## InRbO2 (space group R-3m)
HSE06 results
calculated direct band gap: 3.80 eV

## CsRb4F5 (space group R-3m)
HSE06 results
calculated direct band gap: 7.88 eV